Computed values

| Compound | Symmetry | System | Theory | Result |
|---|---|---|---|---|
| AcAu5In | I-4m2 | - | r2SCAN meta-GGA | ρ 14.82 g cm⁻³; energy relative to competing phases -31 meV atom⁻¹; E_coh 3.86 eV atom⁻¹; D(EF) 0.43 per eV per atom |
| AgPd3O3 | Pmm2 | - | anisotropic Eliashberg theory in PBEsol | critical temperature within the anisotropic Migdal–Eliashberg formalism 0.0 K |
| KSr3SbTe5 | R3m | non-spin-polarized | r²SCAN+rVV10 | V/N 37.1 Å³/atom |
| Hg2Sb3Br | C2/c | - | r²SCAN+rVV10 | min ω_opt(Γ) 22 cm-1; highest zone-centre vibrational frequency including the LO shift 186 cm-1; average polar-mode frequency ⟨ω⟩ 52 cm-1 |